DD-PBE0 on HSE06 geometries predicts that a N–Ga defect pair (NO–GaZn) in indium gallium zinc oxide (InGaZnO4) [P2/m] (Ga and Zn ordered in rows, charge +1, spin 1/2, on the O site with 2 Ga and 2 Zn at a mean 2.03 Å, about Cs symmetry, nucleus: In with 6 O at 2.14 to 2.22 Å, 3.22 Å from the atom with the most spin) has a quadrupole coupling eQVzz/h of ¹¹⁵In of 136 MHz and a net spin on the atom (in its Voronoi cell) of -0.002 electrons.
CCSD(T)//PBE0-D3(BJ) gives the gas-phase reaction InCl2(OEt) → InCl2(OH) + C2H4 (remark: not checked against measurements) an activation enthalpy at 298 K (one step) of 250.7 kJ/mol.
HSE06-D3//r2SCAN+rVV10 predicts that F2/a-SiO2 (dried surface, strained exposed Si, 1.4 free OH nm⁻²) (molecularly adsorbed at 0.69 per nm²) (remark: the same calculation in r2SCAN+rVV10 missed its lab check; one small patch, and a learned potential made the glass; the surface is metastable, as it has a lower form; at best metastable, as a reacted form is lower in r2SCAN+rVV10) has an adsorption energy (negative if bound) of -0.11 eV.
harmonic transition-state theory on RPBE//rev-vdW-DF2 predicts that the surface step Al(Me-amd)(CH3)2* → Al(CH3)2* + Me-amd* on the Al/Ir-terminated IrAl(110) surface (Me-amd: N,N'-dimethylacetamidinate) has a log10 of the forward rate constant in s⁻¹ (200 °C) of 12.0, a log10 of the forward rate constant in s⁻¹ (300 °C) of 12.3, a log10 of the forward rate constant in s⁻¹ (400 °C) of 12.5, a log10 of the backward rate constant in s⁻¹ (300 °C, per site at unit coverages) of 10.1 and a log10 of the reaction probability per collision from the gas (300 °C) of -8.5.
r²SCAN gives the complex formed by two interstitial carbon atoms in elemental ruthenium (Ru) [P63/mmc] (cell with 96 lattice sites, solute–solute distance 3.51 Å, 1 bridging host atom, both C atoms 6-fold coordinated to Ru) (remark: not checked against measurements; may not be converged with the cell's size) a binding energy (positive if they attract) of -0.078 eV.
B2GP-PLYP-D3(BJ)//ωB97X-D3(BJ) predicts that the reaction SiH2(C2H4)(g) → SiH2(g) + C2H4(g) (remark: not checked against measurements) has a bond dissociation energy at 0 K of 1.92 eV.
binary-encounter-Bethe (BEB) theory on Hartree-Fock orbitals with an ωB97M-V threshold gives gaseous AlCl(OSiH3) (name: chloro(siloxo)aluminium) (remark: not checked against measurements) a total electron-impact ionization cross section at 70 eV of 11.1 Å², a total electron-impact ionization cross section at 100 eV of 10.6 Å², a total electron-impact ionization cross section at 200 eV of 8.21 Å², a total electron-impact ionization cross section at 500 eV of 4.71 Å² and a total electron-impact ionization cross section at 1000 eV of 2.83 Å².
RPBE//rev-vdW-DF2 predicts that an adlayer of CoCp on Si-terminated CoSi2(111) (supercell area of 1.12 nm²) (remark: not checked against measurements) has a mean formation energy per adsorbate (0.9 per nm², against Co(s), CH4(g) and H2(g)) of 5.32 eV, a mean formation energy per adsorbate (1.8 per nm², against Co(s), CH4(g) and H2(g)) of 5.52 eV, a mean formation energy per adsorbate (2.7 per nm², against Co(s), CH4(g) and H2(g)) of 5.68 eV and a mean formation energy per adsorbate (3.6 per nm², against Co(s), CH4(g) and H2(g)) of 6.55 eV.